a-InGaZnO4, O atom (neighbours Ga at 1.84 Å (which has 4 O), Ga at 1.85 Å (3 O), Zn at 1.93 Å (4 O); 3.35 Å from the defect) at an O vacancy holding one H (charge 0; as H on metal; the missing O was bonded to 2 Ga and 1 Zn; nearest metals Zn at 1.8 Å, Ga at 1.9 Å, Ga at 1.9 Å, Zn at 3.2 Å and In at 3.3 Å); LAK on r2SCAN geometries (remark: not checked against measurements; a learned potential made the glass; it may ionize in a larger cell; this form is never the stable one in HSE06); A_iso(¹⁷O): -68.8 MHz; ¹⁷O hyperfine tensor eigenvalue closest to zero: -55.4 MHz; ¹⁷O hyperfine coupling A_yy (intermediate-magnitude principal value): -55.6 MHz; ¹⁷O HFC tensor principal value of greatest magnitude: -95.4 MHz